At the r2SCAN level, RuAl2Mo2C5 (ruthenium aluminum molybdenum carbide) in R3m shows a density of states N(E) averaged over approximately E_F ± 0.2 eV of 0.633 states/eV per atom.